We ran RPBE on Ta substituting for Si at the Σ11 (113)[1-10] symmetric tilt grain boundary in fluorite CoSi2 (1.07 solute atoms per nm²) (remark: not checked against measurements) and found that its ΔE_seg, most stable site, referenced to the like site in bulk CoSi2 (negative for binding) is -0.49 eV.